{"compound": "CsMg2P3O10", "space_group": "Pbcn, #60", "method": "DD-r²SCANH with spin-orbit coupling", "theoretical electronic band gap [eV]": 9.56}
{"compound": "Be2GeSiP4", "space_group": "I-4", "system": "(110) surface", "method": "r2SCAN meta-GGA", "surface energy σ [J m⁻²]": 1.17}
{"compound": "Li11Nb12O36", "space_group": "P1", "system": "(001) surface", "method": "r2SCAN meta-GGA", "remark": "perhaps lowered by a distortion", "surface energy σ [J m⁻²]": 1.04}
{"compound": "Cu4Mo5O17", "space_group": "P-1", "method": "r²SCAN+U", "shear modulus μ [GPa]": 33, "modulus of elasticity [GPa]": 89}
{"compound": "cobalt nickel germanide (CoNi7Ge8)", "space_group": "P-1, #2", "system": "(1-10) slab", "method": "r2SCAN meta-GGA", "N2 adsorption energy ΔE_ads in the molecular state from r2SCAN [eV]": -0.27}
{"compound": "cadmium zinc oxide (Cd5ZnO6)", "space_group": "C2/m, #12", "system": "Cu interstitial defect (Cu_i)", "method": "r²SCAN, against HSE06's band edges", "ionization energy of the deepest defect level, measured from the nearer band edge [eV]": 0.17}
{"compound": "rhodium telluride (Rh7Te10)", "space_group": "P-1, #2", "system": "(10-1) slab, slab: large", "method": "r2SCAN meta-GGA", "energy of adsorption of OH (r²SCAN meta-GGA) [eV]": 0.84, "energy of adsorption of OOH (r²SCAN meta-GGA) [eV]": 4.04, "ΔE_ad(OH) − ΔE_ad(OOH) from DFT with r²SCAN [eV]": -3.201}
{"compound": "hexagonal FeInO3", "space_group": "P63/mmc", "system": "face: (1 0 10)", "method": "r²SCAN, with faces that a learned potential relaxed and DFT didn't", "energy of formation of a 5 nm nanocrystal based on surface slabs optimised with an ML potential instead of DFT [eV per atom]": -1.619}